Simulation summary

Rb2ZrI6 (space group Fm-3m)
functional: r²SCAN
remark: doubtful
electron effective mass: 1.17 m0

ZnGa2Te2Se2 (space group C2)
functional: rSCAN
electron effective mass: 0.22 m0

Sn3OsFe2Nb3Li3 (space group Imm2, No. 44)
functional: r²SCAN
remark: doubtful
electron effective mass: 0.41 m0

Ca2OTe (space group P4/nmm, No. 129)
functional: r²SCAN
electron effective mass: 0.36 m0

SnSr2F8 (space group C2/m, No. 12)
functional: MS2
electron effective mass: 0.73 m0

BiPS2I2 (space group Pm, No. 6)
functional: PBEsol+D3
electron effective mass: 0.27 m0

Al2Ga2As3Sb (space group C2, No. 5)
functional: optB86b-vdW
electron effective mass: 0.06 m0

AlGa4Sb5 (space group R3m, No. 160)
functional: r²SCAN+rVV10
electron effective mass: 0.03 m0